Simulation summary

* bixbyite Al2O3 (Ia-3): MPB, on r²SCAN with the gap of HSE06 shortest wavelength at which a waveguide's dispersion is anomalous 511 nm
* α-GeSe: r²SCAN+D4 with the gap of HSE06 (remark: the shortest wavelength that was tried) shortest wavelength at which a waveguide's dispersion is anomalous 997 nm
* orthorhombic Sn2Ge3SiO12 (Cmm2): MPB, on r²SCAN with the gap of HSE06 shortest wavelength at which a waveguide's dispersion is anomalous 528 nm
* orthorhombic CdBe2Te3 (Cmc21): MPB, on r²SCAN+rVV10 with the gap of HSE06 shortest wavelength at which a waveguide's dispersion is anomalous 683 nm
* cubic Ba2HfTiO6 (Fm-3m): MPB, on r²SCAN with the gap of HSE06 shortest wavelength at which a waveguide's dispersion is anomalous 638 nm
* orthorhombic LiLuTi2O6 (Pnma): MPB, on r²SCAN with the gap of HSE06 shortest wavelength at which a waveguide's dispersion is anomalous 628 nm
* BaBe3O4 (P-62c): MPB, on r²SCAN with the gap of HSE06 shortest wavelength at which a waveguide's dispersion is anomalous 564 nm
* tetragonal Sr3Ga2O6 (I4/mmm): MPB, on r²SCAN with the gap of HSE06 shortest wavelength at which a waveguide's dispersion is anomalous 732 nm
* Sn3Ge5Si2O20 (P2): MPB, on r²SCAN with the gap of HSE06 shortest wavelength at which a waveguide's dispersion is anomalous 559 nm
* trigonal B2PS (P-3m1): MPB, on r²SCAN with the gap of HSE06 (remark: the shortest wavelength that was tried) shortest wavelength at which a waveguide's dispersion is anomalous 831 nm
* orthorhombic B2S3 (Cmc21): MPB, on r²SCAN with the gap of HSE06 (remark: the shortest wavelength that was tried) shortest wavelength at which a waveguide's dispersion is anomalous 1031 nm
* tetragonal ThSiO4 (I41/a): MPB, on r²SCAN with the gap of HSE06 shortest wavelength at which a waveguide's dispersion is anomalous 520 nm
* orthorhombic Zn2BeSi3N6 (Pna21): MPB, on r²SCAN with the gap of HSE06 shortest wavelength at which a waveguide's dispersion is anomalous 508 nm
* tetragonal SnGeSi2 (I-42d): MPB, on r²SCAN with the gap of HSE06 (remark: the shortest wavelength that was tried) shortest wavelength at which a waveguide's dispersion is anomalous 1314 nm
* rhombohedral MgCN2 (R-3m): MPB, on r²SCAN with the gap of HSE06 shortest wavelength at which a waveguide's dispersion is anomalous 617 nm
* tetragonal CaLu2Mg2Ti3O12 (I41/acd): MPB, on r²SCAN with the gap of HSE06 shortest wavelength at which a waveguide's dispersion is anomalous 591 nm